Computed values

r²SCAN ΔSCF run on amorphous InGaZnO4 cooled from the melt at 3 K/ps, In atom (neighbours O at 2.00, 2.05 and 2.27 Å; H at 1.81 Å; nearest metal Zn at 3.25 Å; 1.81 Å from the defect) at an O vacancy holding two H (charge 0; as two H on metals; the missing O was bonded to 2 In and 1 Zn; nearest metals In at 2.0 Å, In at 2.1 Å, Zn at 2.2 Å, Ga at 2.9 Å and Zn at 3.3 Å) (remark: not checked against measurements; a learned potential made the glass) finished: ΔBE(In 3d) relative to the In mean in the defect-free film = 0.48 eV
r²SCAN+rVV10 run on methylated amorphous SiO2 (a model of SiOCH), with 2.8 Si-CH3 and 1.4 OH per nm², reaction O-H* + Ti(NMe2)4 → O-Ti(NMe2)3* + HNMe2 (Ti(NMe2)4 = tetrakis(dimethylamido)titanium), 1.45 nm² cell (remark: one patch of a glass that a learned potential made; the slab may have a lower form) finished: interatomic distance across the newly formed Ti–O bond in the relaxed product = 1.87 Å
harmonic transition-state theory on r²SCAN+rVV10//rev-vdW-DF2 run on CH3NC(CH3)NCH* → CH3NC(CH3)NC* + H* on Ru(10-15) (remark: the same calculation in rev-vdW-DF2 missed its lab check on barriers) finished: log10 of the forward rate constant in s⁻¹ at 200 °C = 11.3, log10 of the forward rate constant in s⁻¹ at 300 °C = 11.8, log10 of the forward rate constant in s⁻¹ at 400 °C = 12.1, log₁₀(k_−1/s⁻¹), reverse step, per site with θ = 1 for each reacting adsorbate, T = 300 °C = 5.5
optB88-vdW//rev-vdW-DF2 run on CHCCHCCH* dissociation into CHCCH* and CHC* on Mo(110) (remark: not checked against measurements) finished: surface reaction energy ΔE, each adsorbate in its own cell = -0.32 eV